| formula | space group | theory | average DOS within approximately ±0.4 eV of the Fermi level [states/eV per atom] |
|---|---|---|---|
| Sc₆RuSe₂ | P6̄2m, No. 189 | WC | 0.996 |